DFT results

We ran HSE06 on monoclinic Hf2Cu3NaO6 in C2/m, #12 and found that its theoretical band gap is 3.68 eV.

When orthorhombic SnS in Pnma, #62 is calculated with HSE06+D3, the theoretical band gap is 0.93 eV. Measurements on it find a band gap of 1.08 eV (300 K, optical absorption).

We ran HSE06 on Ba6SrYb2Al6O18 in R-3m and found that its theoretical band gap is 1.87 eV.

We ran HSE06 on hexagonal GaSiAsSe in P6_3mc, #186 and found that its theoretical band gap is 1.40 eV.

We ran HSE06 on hexagonal HfO in P-62m, #189 and found that its theoretical band gap is 0.15 eV.

We ran LDA on rhombohedral Ni2CoSb3 in R-3c, #167 and found that its theoretical band gap is 0.00 eV.

When orthorhombic LaN in Imm2, #44 is calculated with r2SCANh, the theoretical band gap is 1.57 eV.

When tetragonal SnCa4O5 in I4, #79 is calculated with r2SCAN+rVV10, the theoretical band gap is 2.23 eV.

When tetragonal PbCaSe2 in I4_1/amd, #141 is calculated with HSE06, the theoretical band gap is 1.83 eV.

We ran HSE06 on tetragonal Cu2Co2Hf3Sb4 in P-4m2, #115 and found that its theoretical band gap is 0.41 eV.

When cubic V2ZrO7 in Pa-3, #205 is calculated with r²SCAN, the theoretical band gap is 2.97 eV. Experimentally, V2ZrO7 (Pa-3) has an optical gap of 2.05 eV (ceramic, 298 K, UV-vis absorption).

When TaBO4 in I41/a is calculated with HSE06, the theoretical band gap is 4.74 eV.